Simulation summary

Within PBEsol, Ba2ZrTiO6 [P4/mmm] (+1.5% biaxial strain in the (001) plane) (remark: doubtful) is found to have a mean electron effective mass of 0.70 electron masses.

trigonal TiCrWN3 [P3m1, no. 156] (at p = 6 GPa) was studied in PET-OMat-S (machine-learned potential), where its volume equals 9 Å³ per atom.